First-principles data

gas-phase reaction W(SiMe3)Cl5 → WCl5 + SiMe3 by ωB97M-V//PBE0-D3(BJ) (remark: not checked against measurements; spin-orbit coupling is treated only roughly) → reaction Gibbs energy, Δ_rG, at T = 700 K and p = 1 bar 16 kJ/mol